Computed values

When the band of the antisymmetric Si-C stretch of C bonded to four Si (mixed with the rock of SiH3 bonded to Si; rock of SiH2 bonded to C and Si; the lower in wavenumber of 2 such; one mode per cell) at the reacting site after the step Si2H6(g) → Si2H5* + H* (at the two atoms of one dimer (bare Si and bare C)) on bare Si(001)-2×1 (cell area 2.4 nm²) is calculated with PBEsol (remark: not checked against measurements; the product may have lower forms; less sure, as it couples to atoms that were held; rough, from few k-points), the in-plane IR intensity per cell (x + y) is 230 km/mol.